Simulation summary

HSE06 on r2SCAN geometries gives 4H-SiC:In (P63mc, [In] = 3.0×10²¹ cm⁻³, 6.25% of C sites) (periodic array of neutral dopants, site beside 4 Si (hexagonal), at the undoped r2SCAN lattice, site symmetry 3m, no spin-orbit coupling) (remark: not checked against measurements; another form is close in energy, and other methods may prefer it; the conduction band edge is ill-defined) a shift on doping of the fourth-lowest level into which the conduction band edge splits (majority spin) of 0.360 eV and a spectral weight of the fourth-lowest level into which the conduction band edge splits (majority spin) of 16 %.
TASK on r2SCAN geometries gives 4H-SiC (P63mc) with As on 6.25% of the C sites (3.0×10²¹ cm⁻³) (periodic array of neutral dopants, site beside 4 Si (hexagonal), at the undoped r2SCAN lattice, site symmetry 3m, no spin-orbit coupling) (remark: not checked against measurements; another form is close in energy, and other methods may prefer it; its carriers are neither clearly free nor bound; the conduction band edge is ill-defined) a shift on doping of the fourth-lowest level into which the conduction band edge splits of 0.332 eV and a spectral weight of the fourth-lowest level into which the conduction band edge splits of 14 %.
TASK on r2SCAN+rVV10 geometries gives Br-doped 2H-MoSe₂ (P63/mmc, 6.25% of Se sites substituted, 2.0×10²¹ cm⁻³) (bulk layered crystal, periodic array of neutral dopants, at the undoped r2SCAN+rVV10 lattice, no spin-orbit coupling) (remark: not checked against measurements; its carriers are neither clearly free nor bound; the conduction band edge is ill-defined) a shift on doping of the fourth-lowest level into which the conduction band edge splits (majority spin) of 0.072 eV and a spectral weight of the fourth-lowest level into which the conduction band edge splits (majority spin) of 12 %.